Task: estimate the r2SCAN+U result for NiO₆Y₃ in P2/m.
Answer: maximum local moment m_max 0.94 μ_B, saturation magnetization 0.00 T and E(lowest non-FM order) − E(FM) -1 meV per magnetic atom

Task: estimate the r²SCAN result for HfInN₃Zn in R3m.
Answer: enthalpy of formation -0.76 eV/atom

Task: estimate the G0W0@r2SCAN (with r2SCAN's spin-orbit coupling added) result for F₂Pb in P4₁2₁2.
Answer: theoretical G0W0+SOC direct band gap 6.57 eV and theoretical difference between the direct and fundamental band gaps (G0W0+SOC) 0.06 eV

Task: estimate the G0W0@HSE06 result for AgFO in P1̄.
Answer: smallest direct QP gap between same-spin bands from one-shot GW on HSE06 3.23 eV, energy separation between spin-up and spin-down conduction band minima from one-shot GW on HSE06 0.00 eV, G0W0 quasiparticle band gap with an HSE06 starting point 3.00 eV and valence band edge spin splitting (HSE06+G0W0) 0.00 eV